Mn2PbCl6 in P-31m; PBEsol+SOC; largest local magnetic moment (spin contribution): 4.420 μ_B; max. abs. orbital moment on a single atom: 0.008 μ_B